First-principles data

Q: What does rVV10 give for Hf4S2Se5Te (P3m1)?
A: The ΔHf is -1.31 eV atom⁻¹.

Task: estimate the r2SCAN result for GeMg2Si3Sr2Zn2 (C2).
Answer: ΔHf -0.39 eV atom⁻¹

Task: estimate the rev-vdW-DF2 result for AuCs2H6In (Cm) (remark: doubtful: it includes the strain energy of another functional's geometry).
Answer: ΔHf -0.14 eV atom⁻¹

Q: What does PBEsol give for AgPd2V (P4/mmm)?
A: The ΔHf is -0.18 eV atom⁻¹.

Q: What does HSE06 give for CuRu2 (I4/mmm) (remark: doubtful: it includes the strain energy of another functional's geometry)?
A: The ΔHf is 0.24 eV atom⁻¹.

Q: What does WC give for Ga5InP3Sb3 (P3m1) (remark: doubtful: it includes the strain energy of another functional's geometry)?
A: The ΔHf is -0.13 eV atom⁻¹.

Task: estimate the r2SCAN result for AsCTa2 (R3m).
Answer: ΔHf -0.63 eV atom⁻¹

Q: What does PET-OMAD-S (machine-learned potential) give for AsGa3PSb (Cm)?
A: The ΔHf is -0.26 eV atom⁻¹.

Q: What does r2SCAN give for HfNbS4Se4Sn2 (P-1) (remark: doubtful: it includes the strain energy of another functional's geometry)?
A: The ΔHf is -0.85 eV atom⁻¹.

Q: What does rVV10 give for AsGe4P3Se4 (P1)?
A: The ΔHf is -0.07 eV atom⁻¹.

Task: estimate the r2SCAN result for CuMo2NiTi8 (I4/mmm).
Answer: ΔHf -0.08 eV atom⁻¹

Task: estimate the LDA result for GePTa2 (Pc) (remark: doubtful: it includes the strain energy of another functional's geometry).
Answer: ΔHf -0.53 eV atom⁻¹

Q: What does HSE06 give for AgCl4Li3 (R3m)?
A: The ΔHf is -1.62 eV atom⁻¹.

Q: What does SevenNet-0 (machine-learned potential) give for AgPd2Pt2Sr (Imm2)?
A: The ΔHf is -0.42 eV atom⁻¹.

Q: What does TM give for Ir2TaV5 (P-4m2) (remark: doubtful: the cell isn't fully relaxed)?
A: The ΔHf is -0.46 eV atom⁻¹.

Q: What does PBEsol+D3(BJ) give for SrCaO2 (R-3m) (remark: doubtful: it includes the strain energy of another functional's geometry)?
A: The ΔHf is -3.06 eV atom⁻¹.

Q: What does PBEsol give for MgSe3Zn2 (P63mc)?
A: The ΔHf is -0.83 eV atom⁻¹.

Q: What does PBEsol give for As4NiPt (P21/c)?
A: The ΔHf is -0.40 eV atom⁻¹.

Task: estimate the HSE06 result for PdTa (P4/mmm).
Answer: ΔHf -0.35 eV atom⁻¹

Task: estimate the HSE06 result for Al4BaO8Sr (P-31m).
Answer: ΔHf -3.17 eV atom⁻¹

Q: What does LDA give for α-cadmium diphosphide (remark: doubtful: it includes the strain energy of another functional's geometry)?
A: The ΔHf is -0.10 eV atom⁻¹.

Task: estimate the LDA result for AlN4Sc3 (Cmmm).
Answer: ΔHf -2.10 eV atom⁻¹

Task: estimate the WC result for Cu2Ge (Fm-3m).
Answer: ΔHf 0.27 eV atom⁻¹

Q: What does r2SCAN+D3(BJ) give for GeSSe (P21/c)?
A: The ΔHf is -0.37 eV atom⁻¹.

Task: estimate the BEEF-vdW result for Rh9Ta2Ti (P-3m1).
Answer: ΔHf -0.60 eV atom⁻¹

Q: What does RPA@r2SCAN give for GaHPRb (P3m1)?
A: The ΔHf is -0.46 eV atom⁻¹.

Q: What does HSE06 give for YPd2B2C (I4/mmm) (remark: doubtful: it includes the strain energy of another functional's geometry)?
A: The ΔHf is -0.58 eV atom⁻¹.

Q: What does LAK give for Al2BiLaO6 (Imm2) (remark: doubtful: it includes the strain energy of another functional's geometry)?
A: The ΔHf is -2.96 eV atom⁻¹.

Q: What does TPSS give for CsTl2TaO4 (Cm) (remark: doubtful: it includes the strain energy of another functional's geometry)?
A: The ΔHf is -1.81 eV atom⁻¹.

Task: estimate the PET-MAD-S 1.6 (machine-learned potential) result for YRu2P2 (I4/mmm).
Answer: ΔHf -1.15 eV atom⁻¹

Q: What does r2SCAN give for AlAuBa2 (Amm2)?
A: The ΔHf is -0.50 eV atom⁻¹.

Q: What does PET-OMat-S (machine-learned potential) give for AgAu3Br3I (Cm)?
A: The ΔHf is -0.24 eV atom⁻¹.